Simulation summary

| Crystal | Symmetry | Case | Theory | Remark | Result |
|---|---|---|---|---|---|
| ordered Hf$_{0.5}$Zr$_{0.5}$SnSe$_{4}$ | P3m1, no. 156 | Sb at the Se position (SbSe) (site 7 of 8), site fraction 1/32 | r²SCAN+D3(BJ) | - | lattice parameter a 3.799 Å; cell parameter along the c axis 24.78 Å; avg. dopant–NN distance (3 neighbors) 2.921 Å; ΔV/V (per-atom volumes) -0.155 % |
| chalcopyrite CuInS2 | I-42d | Ti substituting for Cu, 10% Ti | DFT (PBEsol) | doubtful: the moment doesn't fit the electron count, so bands are partly filled on this k-mesh | total spin magnetic moment of the cell 2.037 μ_B; maximum site-projected spin moment 1.182 μ_B |
| MoN | P3m1, no. 156 | Re at the Mo position (ReMo), site fraction 1/18 | DFT (PBEsol) | - | substitution energy E$_{sub}$ 2.0 eV |
| MnPt$_{8}$ | I4/mmm, no. 139 | neutral Mn on the Pt site (MnPt) (next to 1 Mn and 11 Pt), calculated in a cell of 27 atoms | r²SCAN+rVV10 | doubtful | total spin magnetic moment of the cell 18.77 μ_B |
| CaPt3P | I4mm | - | r²SCAN+SOC | - | near-Fermi-level density of states (DOS, window half-width ≈ 0.4 eV) 0.471 states/eV per atom |
| chalcopyrite AgGaSe2 | I-42d | - | hybrid DFT (HSE06) | - | m$_{h}$* (harmonic average over directions) 0.308 m_0 |
| SrBa$_{2}$PbTe$_{4}$ | P2/m, no. 10 | - | DFT-LDA | doubtful | electron band mass 0.25 m_0 |
| ordered PtCoSi$_{0.5}$Ge$_{0.5}$ | P4mm, no. 99 | - | SevenNet-l3i5 (machine-learned potential) | - | shear modulus (VRH average) 28.91 GPa; E$_{VRH}$ 82.83 GPa; C11 245.2 GPa; C12 178.0 GPa; C13 173.8 GPa; C33 305.0 GPa |